Calculated properties

GGA-PBEsol predicts that lanthanum(III) iodide (P63/m) has a volume of 38.0 Å³ per atom.

GGA-PBE predicts that VPd2 (Immm) has a formation energy of -0.28 eV per atom.

r²SCAN+rVV10 gives Cs2SiTe3 (C2/m) a density of 4.30 g/cm³, an energy above competing phases of -5 meV/atom and a cohesive energy of 3.16 eV/atom.

r²SCAN gives RhAl2 (P4/mmm) a density of 5.20 g/cm³, an energy above competing phases of 127 meV/atom, a cohesive energy of 4.96 eV/atom and a states at Fermi level of 0.40 per eV per atom.

r²SCAN gives Li2MgBi (F-43m) a formation energy of -0.30 eV per atom.

r²SCAN+U gives K4LiMnFe4O10 (I-42d) a largest atomic moment of 3.71 μB, a magnetisation of 0.00 T and a lead of parallel spins over the best other order of -229 meV per magnetic atom.

r²SCAN predicts that CsSbXeCl6 (F-43m) has a volume of 45.4 Å³ per atom.

r²SCAN gives NdPdAg4As2 (P21/m) a density of 9.00 g/cm³, an energy above competing phases of 55 meV/atom and a states at Fermi level of 0.36 per eV per atom.

r²SCAN predicts that GdPtPb (P-62m) has an energy given off on taking up N2 of 2.95 eV per molecule and a mass that the first step takes up as N2 of 1.6 %.

r²SCANh gives TiVF6 (R-3) a largest atomic moment of 2.13 μB, a magnetisation of 0.31 T and a lead of parallel spins over the best other order of 1 meV per magnetic atom.

r²SCAN+U gives CuMn2F6 (Cmmm) a volume of 14.7 Å³ per atom.

HSE predicts that ZnBeTe2 (P-4m2) has a calculated least direct gap of 2.79 eV.